Hg3Zn3S5Se [P3m1, #156], (0001) in-plane biaxial strain of -2% | PBEsol | a-axis lattice constant: 3.887 Å | lattice parameter c: 20.28 Å | volumetric mass density: 6.491 g/cm^3 | mean NN distance: 2.387 Å | minimum first-shell coordination distance d_min of Se: 2.431 Å | longest center-to-vertex distance in the Se coordination polyhedron: 2.609 Å
MgPb2Se2Te [Imm2, #44], (010) in-plane biaxial strain of -1.5% | PBEsol | a-axis lattice constant: 4.148 Å | lattice parameter b: 6.189 Å | lattice parameter c: 12.61 Å | volumetric mass density: 7.429 g/cm^3 | mean NN distance: 2.845 Å | minimum first-shell coordination distance d_min of Pb: 2.918 Å
RbK3Mn2F12 [P-4m2, #115] | PBE+U | a-axis lattice constant: 5.984 Å | lattice parameter c: 8.454 Å
W3MoS7Se [P3m1], -1% uniaxial strain along [1-100] | PBE+D3(BJ) | a-axis lattice constant: 3.145 Å | lattice parameter c: 24.44 Å | volumetric mass density: 7.498 g/cm^3 | mean NN distance: 2.409 Å | minimum first-shell coordination distance d_min of S: 2.387 Å | longest center-to-vertex distance in the S coordination polyhedron: 2.411 Å
ZrTiI8 [C2], -1% biaxial strain in the (100) plane | r2SCAN+D3(BJ) | a-axis lattice constant: 13.59 Å | lattice parameter b: 8.193 Å | lattice parameter c: 6.951 Å | volumetric mass density: 4.955 g/cm^3 | mean NN distance: 2.715 Å | minimum first-shell coordination distance d_min of I: 2.574 Å
TiPt2NiSi4 [Pm, #6], (010) in-plane biaxial strain of +2.4% | PBE | a-axis lattice constant: 5.659 Å | lattice parameter b: 3.379 Å | lattice parameter c: 6.284 Å | volumetric mass density: 8.417 g/cm^3 | mean NN distance: 2.435 Å | minimum first-shell coordination distance d_min of Ni: 2.380 Å
NbRu3O8 [Cmmm, #65], (100) in-plane biaxial strain of -1% | PBE | a-axis lattice constant: 6.715 Å | lattice parameter b: 6.718 Å | lattice parameter c: 5.763 Å | volumetric mass density: 6.695 g/cm^3 | mean NN distance: 1.964 Å | minimum first-shell coordination distance d_min of O: 1.896 Å
Sr2NbTiO6 [P4/mmm, #123], (001) in-plane biaxial strain of -1% | PBEsol | a-axis lattice constant: 3.923 Å | lattice parameter c: 7.957 Å | volumetric mass density: 5.587 g/cm^3 | mean NN distance: 2.113 Å | minimum first-shell coordination distance d_min of Sr: 2.705 Å | longest center-to-vertex distance in the Sr coordination polyhedron: 2.885 Å